Simulation summary

the gas-phase ligand exchange WO2Cl2 + Zn(C2H5)2 → WO2(C2H5)Cl + Zn(C2H5)Cl by ωB97M-V//ωB97X-D3(BJ) (remark: not checked against measurements) -> enthalpy of reaction at 298 K -56.1 kJ/mol, ΔG_rxn (100 °C, 1 bar) -58.1 kJ/mol, ΔG_rxn (200 °C, 1 bar) -58.6 kJ/mol, ΔG_rxn (300 °C, 1 bar) -59.2 kJ/mol, ΔG_rxn (400 °C, 1 bar) -59.9 kJ/mol
the gas-phase ligand exchange In(CH3)3 + SiH2Cl2 → In(CH3)2Cl + SiH2ClCH3 by r²SCAN-D4//ωB97X-D3(BJ) (remark: not checked against measurements) -> enthalpy of reaction at 298 K -80.9 kJ/mol
the gas-phase reaction CH3CH2CH2CH3 → CH3CHCHCH3 + H2 by ωB97M-V//PBE0-D3(BJ) (remark: not checked against measurements) -> reaction enthalpy at 298 K 119.8 kJ/mol
gas-phase reaction GaH2(NEt2) → GaH + HNEt2 by ωB97M-V//PBE0-D3(BJ) (remark: not checked against measurements) -> reaction enthalpy at 298 K 103.5 kJ/mol, free energy change ΔG for the reaction at 298 K, 1 bar 60 kJ/mol, free energy change ΔG for the reaction at 500 K, 1 bar 30 kJ/mol, free energy change ΔG for the reaction at 700 K, 1 bar 1 kJ/mol
gas-phase reaction Li(OtBu) → Li(OH) + Me2C=CH2 by CCSD(T)//PBE0-D3(BJ) (remark: not checked against measurements) -> reaction enthalpy at 298 K 63.8 kJ/mol
the gas-phase reaction P(iBu)3 → PH(iBu)2 + Me2C=CH2 by PBE0-D3(BJ) (remark: not checked against measurements) -> reaction enthalpy at 298 K 105.0 kJ/mol, reaction entropy at 298 K and 1 bar 189 J/(mol K)
gas-phase abstraction from MoBr₄ by CH₃ to form MoBr₃ and CH₃Br by CCSD(T)//ωB97X-D3(BJ) (remark: the same calculation in ωB97M-V missed its lab check on transition metals' reaction enthalpies) -> enthalpy of reaction at 298 K -16.7 kJ/mol
the gas-phase reaction Al(CH3CH(CH3)O)(CH3)2 + Si(OH)(CH3)(OSiH3)2 → Al(OSi(CH3)(OSiH3)2)(CH3)2 + CH3CH(CH3)OH, second reactant: a molecular model of a silanol beside a methyl; surface modeled: a low-k organosilicate by r²SCAN-D4//ωB97X-D3(BJ) (remark: not checked against measurements; the pair has a much lower bound form, so the molecule may stay on the site instead; the new group bends back onto the metal, which a surface may not allow) -> enthalpy of reaction at 298 K -35.7 kJ/mol
gas-phase reaction ZrF4 + NH3 → ZrF3(NH2) + HF by CCSD(T)//PBE0-D3(BJ) (remark: not checked against measurements) -> reaction enthalpy at 298 K 106.1 kJ/mol
gas-phase abstraction Pt(CH3)2(cod) + Cl → Pt(cyclo[CH2CH2CHCHCH2CHCHCH])(CH3)2 + HCl, cod: 1,5-cyclooctadiene by PW6B95-D3(BJ)//ωB97X-D3(BJ) (remark: the same calculation in ωB97M-V missed its lab check on transition metals' reaction enthalpies) -> enthalpy of reaction at 298 K -65.5 kJ/mol
gas-phase reaction Al(C2H5)2(CH3O) → AlH(C2H5)2 + HCHO by rev-vdW-DF2//PBE0-D3(BJ) (remark: not checked against measurements) -> reaction enthalpy at 298 K 215.5 kJ/mol
gas-phase reaction TaMe5 + HF → TaMe4F + CH4 by ωB97M-V//PBE0-D3(BJ) -> reaction enthalpy at 298 K -211.1 kJ/mol, free energy change ΔG for the reaction at 298 K, 1 bar -215 kJ/mol, free energy change ΔG for the reaction at 500 K, 1 bar -218 kJ/mol, free energy change ΔG for the reaction at 700 K, 1 bar -219 kJ/mol